DFT results

We ran DFT-r2SCAN on interstitial oxygen near the interface between amorphous SiO2 and the underlying amorphous InGaZnO4 (distance to interface 2 = 1.6 Å, in a-SiO2, CN(O) = 2 at q = +2, CN(Si) = 2 at q = -2) (remark: one site in one model; the defect moves or rebonds away from this site; not converged with the cell's size; the same calculation in HSE06 missed its lab check) and found that its trap energy E_T − E_V for the 0/-2 transition, with respect to the a-InGaZnO4 valence band is 1.20 eV.